formula & symmetry & method & result \\
\hline
rhombohedral Li$_4$SrNi$_2$N$_3$ & R$\bar{3}$m & the learned potential PET-OMATPES, at its own relaxed structure and not DFT's & volume in a learned potential, at its own relaxed structure 12.48 Å³ per atom; formation energy in a learned potential, at its own relaxed structures -0.439 eV per atom; energy above rivals in a learned potential, at its own relaxed structures 62 meV per atom \\
hexagonal Rb$_3$Te$_2$S & P$\bar{6}$2m & r²SCAN+rVV10 & formation energy -1.03 eV/atom \\
orthorhombic Na$_2$B$_3$O & Cmcm & r²SCAN+rVV10 & bulk modulus 77 GPa \\
rhombohedral LaYNiMnO$_6$ & R3 & r2SCAN & magnetic moment 0.50 μB/atom \\